Calculated properties

- MgMnNi4Au2N2 in I4/mmm, tetragonal, (100)-plane biaxial strain: -3%: r2SCAN (remark: not the ground state) density of states within about 0.2 eV of the Fermi level 0.399 states/eV per atom, spin polarisation near the Fermi level 1.53 %, largest spin moment on one atom 3.122 μB, energy relative to the unstrained cell 19.87 meV/atom, mean in-plane stress, positive in tension -9.623 GPa